Compound & System & Theory & Remark & Result \\
\hline
one Sr atom on free-standing monolayer 1T-HfSe2 with two Se vacancies, one in each face and as close as they can be & where it lands & r2SCAN+rVV10 & this method missed its lab check & magnitude of z relative to the sheet midplane 2.86 angstrom \\
single W adatom on a free-standing pristine hexagonal SiO2 bilayer & at the energy maximum along the penetration reaction coordinate & r2SCAN+rVV10 & the top is a crossing of two electronic states & magnitude of z relative to the sheet midplane 2.84 angstrom; Hirshfeld moment on W 3.70 μ_B; spin moment of the whole cell (N↑ − N↓) 6 μ_B; energy cost of deforming the sheet 0.32 eV \\
system of one C atom and a single unsupported 1H-WS2 sheet without defects & deepest site & r2SCAN+rVV10 & a lower state that displaces an atom of the sheet isn't counted & separation from the middle plane of the host sheet 0.00 angstrom; atoms-in-molecules (Bader) charge of the carbon atom -0.72 e; magnetic moment on C within the projector augmented-wave sphere 0.00 μ_B; shortest distance between the guest C and the W atoms of the sheet 2.02 angstrom; displacement of the most displaced sheet atom 0.19 angstrom; magnetic moment from the integrated net spin density 0.00 μ_B \\
one C atom on free-standing pristine monolayer 1H-MoS2 & at its deepest site & r2SCAN+rVV10 & a lower state that displaces an atom of the sheet isn't counted & separation from the middle plane of the host sheet 0.00 angstrom; atoms-in-molecules (Bader) charge of the carbon atom -0.61 e; magnetic moment on C within the projector augmented-wave sphere 0.00 μ_B; shortest distance between the guest C and the Mo atoms of the sheet 2.03 angstrom; displacement of the most displaced sheet atom 0.20 angstrom; magnetic moment from the integrated net spin density 0.00 μ_B \\
one Ta adatom on freestanding perfect 1H-WSe2 monolayer with the in-plane lattice expanded by 4% biaxially & at the energy maximum along the penetration reaction coordinate & r2SCAN+rVV10 & - & magnitude of z relative to the sheet midplane 3.52 angstrom; electrons lost by Ta according to Bader charge analysis 0.73 e; shortest tantalum–selenium distance 2.61 angstrom; energy cost of deforming the sheet 0.08 eV \\
one Zr atom on free-standing monolayer 1H-MoS2 with Re in place of one Mo & at the transition state for passing through & r2SCAN+rVV10 & - & magnitude of z relative to the sheet midplane 0.77 angstrom; electrons lost by Zr according to Bader charge analysis 1.78 e; Hirshfeld moment on Zr 0.06 μ_B; spin moment of the whole cell (N↑ − N↓) 1 μ_B; shortest zirconium–sulfur distance 2.35 angstrom; shortest zirconium–rhenium distance 2.53 angstrom \\
free-standing monolayer h-BN with a four-atom hole (one N and its three neighbours) whose 6 rim atoms are O-substituted, plus one adsorbed Hf atom & adatom at its binding site & r2SCAN+rVV10 & this method missed its lab check & magnitude of z relative to the sheet midplane 0.31 angstrom \\
one Pt atom on free-standing monolayer 1H-TaS2 with one Ta vacancy & at the transition state for passing through & rev-vdW-DF2 & - & magnitude of z relative to the sheet midplane 0.15 angstrom; electrons lost by Pt according to Bader charge analysis 0.12 e; Hirshfeld moment on Pt 0.15 μ_B; spin moment of the whole cell (N↑ − N↓) 0.85 μ_B \\
one H atom on free-standing single-layer 1H-MoS2 with an opposite-face S divacancy of minimal separation & activated complex for permeation & r2SCAN+rVV10 & - & separation from the middle plane of the host sheet 0.01 angstrom; atoms-in-molecules (Bader) charge of the hydrogen atom -0.64 e; magnetic moment on H within the projector augmented-wave sphere 0.00 μ_B; shortest distance between the guest H and the Mo atoms of the sheet 1.79 angstrom; displacement of the most displaced sheet atom 0.20 angstrom; substrate deformation energy 0.47 eV \\
system of one C atom and a single unsupported 1H-WSe2 sheet without defects & deepest site & r2SCAN+rVV10 & a lower state that displaces an atom of the sheet isn't counted & separation from the middle plane of the host sheet 0.00 angstrom; atoms-in-molecules (Bader) charge of the carbon atom -0.82 e; shortest distance between the guest C and the W atoms of the sheet 2.07 angstrom; displacement of the most displaced sheet atom 0.17 angstrom \\